DFT results

formula, symmetry, case, functional, remark, semilocal ionisation energy [eV], semilocal electron affinity [eV]
rhombohedral lithium antimonate (LiSbO₃), R3c, "(112̄0) surface plane, against: InP", r²SCAN+rVV10, about 1.4 eV less on a face of like energy, 8.62, 5.82
triclinic Cs₃Ta₂As₄O₁₂Cl(001) surface, P1̄, -, DFT (r2SCAN), -, 4.38, 0.75